Computed values

r2SCAN meta-GGA predicts that the Al_Ru-C_i pair in Ru in P6_3/mmc (96-site cell, d_pair = 2.07 Å, 2 host neighbors in common, CN(C–Ru) = 5) has a d_min(C-Ru) of 1.97 Å.